Simulation summary

| Crystal | Symmetry | Functional | Computed least direct gap [eV] | Computed band gap with spin-orbit coupling [eV] |
|---|---|---|---|---|
| ScInTe3 | Cmc21, orthorhombic | HSE06 | 1.27 | 0.86 |